CaGaSnH in P3m1 by GGA-PBE => calculated direct band gap 0.749 eV
InAl<sub>2</sub>BN<sub>4</sub> in P-42m, [001] axis strained uniaxially by -1% by GLLB-SC => calculated direct band gap 3.361 eV